Computed values

We ran r²SCAN on CdSO4·H2O in P21/c (at 300 K) and found that its lattice thermal conductivity κL of an individual 100 nm crystallite along the a axis is 1.5 W/(m·K), its b-axis κph within one 100 nm crystallite is 1.4 W/(m·K) and its grain-interior phonon thermal conductivity parallel to c at 100 nm grain size is 1.0 W/(m·K).
When triclinic Al2 O14 P4 Sr1 in No. 2 (at 300 kelvin) is calculated with r²SCAN, the lattice thermal conductivity κL of an individual 100 nm crystallite along the a axis is 4.4 W/(m·K), the b-axis κph within one 100 nm crystallite is 3.8 W/(m·K) and the grain-interior phonon thermal conductivity parallel to c at 100 nm grain size is 2.6 W/(m·K).
When orthorhombic Mg1 O5 Te2 in No. 60 (at 300 kelvin) is calculated with r²SCAN, the lattice thermal conductivity κL of an individual 100 nm crystallite along the a axis is 2.2 W/(m·K), the b-axis κph within one 100 nm crystallite is 1.8 W/(m·K) and the grain-interior phonon thermal conductivity parallel to c at 100 nm grain size is 1.9 W/(m·K).
We ran r²SCAN+rVV10 on tetragonal As4 Mg1 Sn2 Zn1 in No. 82 (at 300 kelvin) and found that its lattice thermal conductivity κL of an individual 100 nm crystallite along the a axis is 5.0 W/(m·K), its b-axis κph within one 100 nm crystallite is 5.0 W/(m·K) and its grain-interior phonon thermal conductivity parallel to c at 100 nm grain size is 4.7 W/(m·K).
We ran r²SCAN on orthorhombic niobium(V) oxide in No. 19 (at 600 kelvin) and found that its lattice thermal conductivity κL of an individual 100 nm crystallite along the a axis is 1.8 W/(m·K), its b-axis κph within one 100 nm crystallite is 1.4 W/(m·K) and its grain-interior phonon thermal conductivity parallel to c at 100 nm grain size is 1.7 W/(m·K).
When LiNi2P3O10 in P21/m (at 600 K) is calculated with r²SCAN+U, the lattice thermal conductivity κL of an individual 100 nm crystallite along the a axis is 2.4 W/(m·K), the b-axis κph within one 100 nm crystallite is 2.2 W/(m·K) and the grain-interior phonon thermal conductivity parallel to c at 100 nm grain size is 2.8 W/(m·K).
When monoclinic As1 Sb3 Sn2 Zn2 in No. 5 (at 300 kelvin) is calculated with r²SCAN+rVV10, the lattice thermal conductivity κL of an individual 100 nm crystallite along the a axis is 4.4 W/(m·K), the b-axis κph within one 100 nm crystallite is 4.5 W/(m·K) and the grain-interior phonon thermal conductivity parallel to c at 100 nm grain size is 4.6 W/(m·K).
We ran r²SCAN on tetragonal Rh5 Sb5 Ta4 in No. 82 (at 300 kelvin) and found that its lattice thermal conductivity κL of an individual 100 nm crystallite along the a axis is 5.4 W/(m·K), its b-axis κph within one 100 nm crystallite is 5.4 W/(m·K) and its grain-interior phonon thermal conductivity parallel to c at 100 nm grain size is 5.7 W/(m·K).
We ran r²SCAN+rVV10 on Zr5Te6 in P-3m1 (at 600 K) (remark: metallic, and in good metals electrons carry most of the heat; the lattice part leaves out scattering by electrons, so may be too high) and found that its lattice thermal conductivity κL of an individual 100 nm crystallite along the a axis is 0.57 W/(m·K), its b-axis κph within one 100 nm crystallite is 0.57 W/(m·K) and its grain-interior phonon thermal conductivity parallel to c at 100 nm grain size is 0.99 W/(m·K).
When monoclinic Ag1 La2 S4 in No. 14 (at 300 kelvin) is calculated with r²SCAN, the lattice thermal conductivity κL of an individual 100 nm crystallite along the a axis is 0.57 W/(m·K), the b-axis κph within one 100 nm crystallite is 0.57 W/(m·K) and the grain-interior phonon thermal conductivity parallel to c at 100 nm grain size is 0.62 W/(m·K).
We ran r²SCAN+rVV10 on orthorhombic Ba1 Ca1 P2 Zn1 in No. 36 (at 600 kelvin) and found that its lattice thermal conductivity κL of an individual 100 nm crystallite along the a axis is 1.8 W/(m·K), its b-axis κph within one 100 nm crystallite is 0.63 W/(m·K) and its grain-interior phonon thermal conductivity parallel to c at 100 nm grain size is 0.86 W/(m·K).
When tetragonal Bi2 I1 O4 Y1 in No. 123 (at 300 kelvin) is calculated with r²SCAN, the lattice thermal conductivity κL of an individual 100 nm crystallite along the a axis is 6.5 W/(m·K), the b-axis κph within one 100 nm crystallite is 6.5 W/(m·K) and the grain-interior phonon thermal conductivity parallel to c at 100 nm grain size is 0.83 W/(m·K).